Computed values

O substituting for F (2-fold site) in PdAgF4 (space group C2/c) (1 in 16) was studied in DFT-HSE06 (remark: doubtful: it includes the strain energy of another functional's geometry), where its ΔE_sub equals 1.5 eV. Within DFT (LDA), a Sn-on-Si substitution (Sn(Si)) (site 5 of 5) in Si5C7 (space group #6) (1 in 20) (remark: doubtful: it includes the strain energy of another functional's geometry) is found to have a ΔE_sub of 3.3 eV. Within r2SCAN+D3(BJ), a Nb-on-Ta substitution (Nb(Ta)) in Pd9Ta2Te (space group #123) (1 in 4) is found to have a ΔE_sub of 0.2 eV. Within DFT-PBEsol, Cd substituting for Si in C40 CrSi2 (space group P6222) (1 in 18) (remark: doubtful) is found to have a ΔE_sub of 3.0 eV. Within PET-OMat-S (machine-learned potential), Ca substituting for Mg in MgGa2Te4 (space group I-4) (1 in 5) is found to have a ΔE_sub of -0.9 eV. An In-on-Ti substitution (In(Ti)) in L12 Pt3Ti (space group #221) (1 in 8) was studied in r2SCAN+rVV10 (remark: doubtful), where its ΔE_sub equals 1.2 eV. An Al-on-B substitution (Al(B)) (site 3 of 4) in NiCo2FeB4 (space group #6) (1 in 16) was studied in PET-OMAD-S (machine-learned potential), where its ΔE_sub equals 2.3 eV. N substituting for C (site 2 of 7) in Sn2Si6C7Ge (space group Cm) (1 in 14) was studied in DFT-HSE06 (remark: doubtful: the cell isn't fully relaxed), where its ΔE_sub equals 0.1 eV. Within DFT-HSE06, a Hf-on-La substitution (Hf(La)) (next to 4 La and 12 Pt) in Pt8YLa3 (space group #8) (1 in 9) (remark: doubtful: it includes the strain energy of another functional's geometry) is found to have a ΔE_sub of 1.5 eV. Within DFT-PBEsol, a Ca-on-Na substitution (Ca(Na)) in HfAg3NaS4 (space group #215) (1 in 4) is found to have a ΔE_sub of -0.3 eV. A Pt-on-Li substitution (Pt(Li)) in MnLi2Br4 (space group #65) (1 in 8) was studied in r2SCAN+rVV10, where its ΔE_sub equals 5.3 eV. Within PET-OMat-S (machine-learned potential), a Si-on-Sb substitution (Si(Sb)) in SbAsTe3 (space group #12) (1 in 6) (remark: doubtful: it includes the strain energy of another functional's geometry) is found to have a ΔE_sub of 0.5 eV. Within DFT-PBEsol, a La-on-Hf substitution (La(Hf)) in Co7Hf4Ge6 (space group #229) (1 in 8) is found to have a ΔE_sub of 1.4 eV. A Ta-on-Zr substitution (Ta(Zr)) in W2ZrO8 (space group #31) (1 in 4) was studied in optB88-vdW (remark: doubtful: it includes the strain energy of another functional's geometry), where its ΔE_sub equals 2.6 eV. Si substituting for C (next to 3 Cr and 3 Hf) in Hf3CrAl2C2 (space group P3m1) (1 in 8) was studied in DFT-r2SCAN (remark: doubtful), where its ΔE_sub equals 1.4 eV. Within DFT-r2SCAN, a Co-on-Pt substitution (Co(Pt)) in Ga4Pt2Ca3 (space group #12) (1 in 6) is found to have a ΔE_sub of 2.5 eV.